Simulation summary

r2SCAN predicts that interstitial B at the Σ5 (210)[001] symmetric tilt grain boundary in CsCl-type NiAl (one B atom per 0.37 nm² of boundary, pulled along its normal at 0 K with the lateral lattice held, 88-site bicrystal 5.7 Å across at its narrowest with boundaries 14 Å apart, strain counted from the clean bicrystal's length, tension positive) has a σ<sub>n</sub> at ε = 13.5% of 14.5 GPa.
r2SCAN predicts that a pair of O atoms occupying interstitial sites in Mo (space group Im-3m) (108-site supercell, O–O distance 2.45 Å, no shared host neighbors, each O coordinated by 4 Mo) (remark: not checked against measurements; the interaction reaches far, so further shells and periodic images may matter) has an E<sub>b</sub> (positive if bound) of 0.896 eV.
rev-vdW-DF2 predicts that an ordered monolayer of the thiol C12H23F3S (R-SH → RS* + H*, R = 12,12,12-trifluorododecyl, H* on a surface anion) on bare AlN(10-10) (4.32 molecules per nm², 2 per cell) has a number of gauche defects in the tails of 0 per cell, an average number of bonds anchoring the adsorbate to the surface of 1.5 per molecule and an average length of the bonds between the molecule's sulfur and surface aluminum of 2.40 angstrom.
LAK on r2SCAN geometries gives an O atom (bonded to 2 Ga and 1 Zn; 2.57 Å from the defect) at an O vacancy holding two H (charge 0; as two H on metals; the missing O was bonded to 2 Ga and 1 Zn; nearest metals Ga at 1.7 Å, Zn at 1.8 Å, Ga at 2.1 Å, Ga at 3.0 Å and Ga at 3.3 Å) in amorphous Ga-Zn oxide (Ga:Zn = 2:1) (remark: such values missed their lab check; a learned potential made the glass) a ¹⁷O quadrupole coupling C_Q (eQV_zz/h) of 5.12 MHz.
HSE06 gives the C–Si complex (C<sub>i</sub>–Si<sub>C</sub>) in cubic diamond (C) (ground-state structure at each charge state q) a CTL (+1/0) referenced to the valence band edge, cell volume changed hydrostatically by -1.5% of 0.928 eV, a CTL (+1/0) referenced to the valence band edge, cell volume changed hydrostatically by +1.5% of 0.915 eV, a charge transition level ε(+1/0) relative to the VBM at -2% biaxial strain in the (001) plane, most favorable defect orientation of 0.685 eV, a charge transition level ε(+1/0) relative to the VBM at +2% biaxial strain in the (001) plane, most favorable defect orientation of 0.649 eV, a Fermi level above E<sub>V</sub> at which the stable charge state changes between +1 and 0, for the lowest-energy defect orientation at -1% strain under uniaxial stress along [110] of 0.872 eV and a Fermi level above E<sub>V</sub> at which the stable charge state changes between +1 and 0, for the lowest-energy defect orientation at +1% strain under uniaxial stress along [110] of 0.842 eV.
LC-ωPBE-D3(BJ)/SMD//B3LYP-D4 gives the aqueous cleavage of the Ge-Si bond of Ge(SiH3)3-SiH3 (a cluster model of SiGe) by F⁻ with NH4⁺ (3 further explicit waters, etchant at 1 mol/L, its parts already together, an alternative to the lowest path found, direct path with no adduct) (remark: this method missed its lab check; ωB97M-V's barriers for Ge and SiGe are far above those from measured etch rates) a ΔG‡(25 °C, largest rise from reactants or any earlier minimum) of 211.9 kJ/mol.
HSE06 gives a silicon vacancy (V_Si) near the interface of SiO<sub>2</sub> with (110)-oriented Si<sub>0.75</sub>Ge<sub>0.25</sub> coherently strained to silicon (6.5 Å from interface 2 on the Si<sub>0.75</sub>Ge<sub>0.25</sub> side, at a site with 2 Ge and 2 Si nearest neighbours) (remark: one site in one model; one charge is only metastable; this method missed its lab check) a (+1/0) charge transition level above the VBM of amorphous SiO<sub>2</sub> of 3.59 eV and a (+1/0) charge transition level below the CBM of amorphous SiO<sub>2</sub> of 3.88 eV.
PBEsol predicts that Ru randomly substituted for Cu in Cu (space group Fm-3m) (N<sub>defects</sub>/N<sub>sites</sub> = 12.0/100) has a root mean square deviation (RMSD) of atomic positions from the lattice sites of 0.05 angstrom and a largest principal strain against the perfect crystal at equal volume, in any cell, uncertain by up to 2 points of 0.5 %.
harmonic transition-state theory on r2SCAN+rVV10//rev-vdW-DF2 predicts that the reaction CH3CHCH2* → CH2CHCH2* + H* on Al/Rh-terminated RhAl(110) precovered with 5.9 Al(CH3) per nm² (1.01 nm² cell) (remark: the same calculation in rev-vdW-DF2 missed its lab check on clean surfaces' barriers; the surface itself rearranges; an adsorbed state may be short-lived; the layer rearranges into a higher form than its reference, and a lower one may exist) has a log10 of the reverse rate constant in s⁻¹ at 300 °C, per site at unit coverages of 1.4.
rev-vdW-DF2 gives the band of the antisymmetric Si-N stretch of NH bonded to two Si (2 modes per cell) at the reacting site after the step N-H* + HfI4 → N-HfI3* + HI on β-Si<sub>3</sub>N<sub>4</sub>(0001) (NH<sub>2</sub>: 6.0 nm⁻², NH: 6.0 nm⁻²) (computational cell 1.5 nm² in area) (remark: not checked against measurements; the product may have lower forms) an absolute IR intensity A per cell (E-field perpendicular to the surface) of 18 km/mol.
PBEsol on r2SCAN geometries predicts that migration of the W interstitial in Si<sub>2</sub>Ti (space group Cmcm) (setting with a shortest and b longest) (remark: not checked against measurements) has a migration energy along [100] of 2.04 eV, an E<sub>m</sub> in the (010) plane of 2.04 eV, an upper limit on the migration energy for diffusion in all three dimensions of 3.37 eV and a dissolution energy of W at the rate-limiting saddle point (reference: bulk tungsten) of 6.65 eV.
r2SCAN predicts that the 13 O atoms (those within 4 Å of the defect) at an O vacancy holding one H (charge +1; as H on metal; the missing O was bonded to 3 In; nearest metals In at 1.9 Å, In at 2.3 Å, In at 2.6 Å, Zn at 3.3 Å and Zn at 3.3 Å) in amorphous oxide of In and Zn in the atomic ratio 1:1 (remark: not checked against measurements; a learned potential made the glass; includes a lasting rearrangement of the glass; without the cell's charged background, about 0.2 eV higher per unit of positive charge) has an average defect-induced change in the initial-state O 1s binding energy of the same atoms of -0.03 eV.
r2SCAN+rVV10 predicts that an O vacancy near the interface of SiO2 on relaxed Si0.25Ge0.75(001) (0.1 Å into the Si0.25Ge0.75 from interface 1, total charge 0, reaction: Si-Si + H2 → Si-H + H-Si) (remark: one path at one site in one model; may include a change elsewhere in the stack; the reactants have a lower arrangement; not checked against measurements) has an activation energy of the forward reaction of 2.18 eV and a reaction energy of 0.21 eV.
r2SCAN+rVV10 predicts that B3 (zinc blende) AlN substitutionally doped with 8.33 cation% Si and 8.33 anion% C (stress-free, Al<sub>44</sub>Si<sub>4</sub>C<sub>4</sub>N<sub>44</sub> SQS supercell, one configuration) (remark: not checked against measurements) has a unit-cell parameter a of 4.366 angstrom.
r2SCAN gives Ba/W co-doped tetragonal ZrO<sub>2</sub> (P42/nmc) with 3.12% Ba and 3.12% W on the cation sites (stress-free, Zr<sub>30</sub>BaWO<sub>64</sub> SQS supercell, one configuration) (remark: the same calculation in r2SCAN+rVV10 missed its lab check; the tetragonal cell is distorted, and is tetragonal only on average; functionals disagree widely) an average clamped static dielectric constant of 69.1, a lowest principal static dielectric constant at constant strain of 19.9, an intermediate principal clamped static permittivity ε^S of 84.9 and an ε<sub>max</sub>^S (static, largest principal value) of 102.6.
rev-vdW-DF2//r2SCAN+rVV10 gives the ligand transfer O* + TaF5 → O-TaF4* + F*, which hands F to a top Zn atom (originally bonded to 3 O) on clean (10-10) facet of wurtzite-structure ZnO (periodic surface cell, 1.34 nm² in area) (remark: not checked against measurements) an adsorption energy of the unreacted molecule (negative = exothermic) of -2.45 eV, a reaction energy ΔE<sub>r</sub> from the isolated reactants to the product of -1.59 eV and a reaction energy from the separated reactants to the product, at the best site found of -2.07 eV.
rev-vdW-DF2//r2SCAN+rVV10 predicts that a neutral O atom on C's site in H-capped 4H-SiC(11-20) (simulation box cross-sectional area: 1.07 nm2) (remark: r2SCAN+rVV10 missed its lab check; includes a rearrangement of the surface; other bonds change too; the dopant has lost some of that site's bonds) has an E(top layer) − E(layer 5), negative if segregation is favourable of -0.80 eV and a segregation energy from the fifth atomic layer to the second atomic layer (negative if favourable) of -0.54 eV.
RPBE + transition-state theory with a kT/h prefactor predicts that an arsenic dangling bond backed by two Ga atoms and one As atom, near an Al<sub>2</sub>O<sub>3</sub>/GaAs(001) (As-terminated) interface (1.2 Å into the GaAs from interface 1, the upper As-terminated (001) face of GaAs against Al2O3, total charge 0, reaction: As-H → bare As + H in a nearby bond) (remark: one path at one site in one model; the products have a lower arrangement; not checked against measurements) has a log10 of the reverse-reaction rate per second with zero-point vibrational energy correction, 125 °C of 5.0 and a log10 of the reverse-reaction rate per second with zero-point vibrational energy correction, 400 °C of 8.5.
HSE06 ΔSCF predicts that an O atom (bonded to 2 In at 2.07 to 2.11 Å and 1 W at 2.22 Å; bonded to the added W; 6.0 Å into the amorphous InGaZnO4 from the other interface) at W on Ga's site with added H (charge +4; 6.8 Å into the amorphous InGaZnO4 from the interface) in a stack of amorphous SiO<sub>2</sub> on an amorphous InGaZnO<sub>4</sub> substrate (remark: atoms' shifts narrowly missed their lab check; one small model of the interface; includes a wider rearrangement of the stack; an unsure alignment) has a defect-induced shift in the O 1s binding energy of the same atom of 1.29 eV.
r2SCAN+rVV10 gives the etch step F2(g) → F (on a further Si) + F (on the site's own Si), with the surface's Si-Si (the named bond) parted (the first reaction of F2 near the Si-Si back bond of (*O)(*Si)(*SiF)SiF; O inserted in one of its back bonds) on Si(100)-2×1 with the dangling bond of every dimer atom saturated by one F (simulation box with 1.18 nm² in-plane area) a zero-point contribution to the adsorption energy of the reactant of 0.01 eV and a change in zero-point energy from the separated reactants to the product of 0.04 eV.
r2SCAN on HSE06 geometries gives the N–Al complex (NO–AlGe) in alpha-quartz GeO<sub>2</sub> (charge +1, spin 1/2, about C1 symmetry, nucleus: Ge with 4 O at 1.71 to 1.77 Å, 4.21 Å from the atom with the most spin) (remark: the isotropic part lacks core polarization) an isotropic hyperfine coupling A<sub>iso</sub> of the ⁷³Ge nucleus of -5.26 MHz and a ⁷³Ge axial hyperfine parameter b (defined by A∥ = a + 2b) of -0.41 MHz.
r2SCAN predicts that polar o-HfO<sub>2</sub> with 6.25% of the cations replaced by Sc and 1.56% of the O sites left vacant as compensation ((001) thin film, in-plane biaxial strain +3%, one Hf<sub>30</sub>Sc<sub>2</sub>O<sub>63</sub> quasirandom supercell, homogeneous ferroelectric switching along the Pbcm path in which O²⁻ penetrates the cation planes) (remark: not checked against measurements) has an energy barrier for polarization reversal of 193.1 meV per formula unit, a ΔE(reversed − initial), same dopant site occupancy of 2.6 meV per formula unit and a ferroelectric polarization P<sub>s</sub> along c, half of the total reversal 2P_s of 75.6 μC/cm².
r2SCAN predicts that an O interstitial (O<sub>i</sub>) in NiSi (space group Pnma) (alternative low-energy O site with 3 Si neighbours, off-lattice Ni relaxation, 1.17 Å from the closest ideal Ni position) has an O LVM energy (lowest of 3 modes, fixed host) of 46 meV, an O LVM energy (middle of 3 modes, fixed host) of 57 meV and a ħω_max of the three O modes (fixed host) of 71 meV.
HSE06 on r2SCAN geometries predicts that an O atom (bonded to 3 In and 1 Zn at 1.93 to 2.55 Å) in amorphous In-Ga-Zn oxide (In:Ga:Zn = 3:2:1) (defect-free, quenched sample 6) (remark: such values missed their lab check; a learned potential made the glass) has a ¹⁷O quadrupole coupling C_Q (eQV_zz/h) of 3.50 MHz.